Within r2SCAN+rVV10, a surface O atom (bonded to Si, and to Al of the adsorbate; 0.6 Å below the adsorbate-free surface's top heavy atom; one of 2 alike) beside the adsorbed product of the step O-H* + O-AlBr2* → (O)2AlBr* + HBr (earlier: AlBr3 monomer binds at O-H and loses Br as HBr) on amorphous SiO₂ with a surface OH density of 4.1 nm⁻² (surface coverage 0.69 nm⁻²) (remark: one small patch, and a learned potential made the glass; the surface is metastable, as it has a lower form; the product may have lower forms) is found to have a bond length O-Si of 1.61 Å and a bond length O-Al (to the adsorbate) of 1.73 Å.